Task: estimate the HISS + transition-state theory with r2SCAN prefactors result for O-site vacancy in amorphous quaternary In–Ga–Zn–O, In:Ga:Zn = 4:1:1 (remark: a learned potential made the glass; not checked against measurements).
Answer: inter-sample standard deviation of the diffusivity activation energy, charge state +2, between 100 and 400 °C 0.20 eV